Simulation summary

A Va_Ga^0 center (3-fold site) in CGa2S (space group No. 160) (28-atom supercell) was studied in rVV10 (remark: doubtful), where its net spin moment of the cell equals 1.006 μB.